DFT results

CaRuInGe2 (#62) / r2SCAN / net moment: 0.00 μB/atom